Simulation summary

trifluoroacetylacetone (enol) adsorbed on Ru(0001), with a quarter layer of O in hcp hollows (2×2), undissociated, 0.99 molecules/nm² by r2SCAN+rVV10 → min. d(C–Ru), adsorbate C to surface Ru 2.11 Å, min. d(O–Ru), adsorbate O to surface Ru 2.12 Å
monoclinic ZrO2 (P21/c), Sb on Zr's site, in its lowest form at each charge by HSE06 (remark: not checked against measurements) → defect level E(+1/-1) − Ev, hydrostatic strain with ΔV/V₀ = -1.5% 3.313 eV, defect level E(+1/-1) − Ev, hydrostatic strain with ΔV/V₀ = +1.5% 3.132 eV, (+1/-1) charge transition level above the VBM at -2% biaxial strain in the (001) plane 3.550 eV, (+1/-1) charge transition level above the VBM at +2% biaxial strain in the (001) plane 2.944 eV, ε(+1/-1) − E_VBM under [100] uniaxial stress at -1% strain 3.277 eV, ε(+1/-1) − E_VBM under [100] uniaxial stress at +1% strain 3.148 eV
OH-terminated amorphous HfO2 (6.7 OH nm⁻²), MoOF4 adsorbed, lateral cell area 1.19 nm², under 10 Pa of gas by transition-state theory on ωB97M-V//r2SCAN+rVV10 (remark: not checked against measurements; includes a rearrangement of the surface; one patch of a glass that a learned potential made; the adsorbed molecule has a nearly broken bond) → log10 of the equilibrium fractional coverage by the intact molecule at 250 °C, ignoring reactions 0.0
Mn5Si3-type Y5Si3, DFT-r2SCAN optimised crystal structure by r2SCAN → Fermi velocity averaged over the Fermi surface 2.49 ×10⁵ m/s